Within r2SCAN, tetragonal MgFeSn4 [I4/mcm, tetragonal] is found to have an E_form of 0.07 eV per atom.